Simulation summary

DFT-r2SCAN predicts that V5Se2S2 in C2/m has a volume per atom of 14.9 Å3/atom.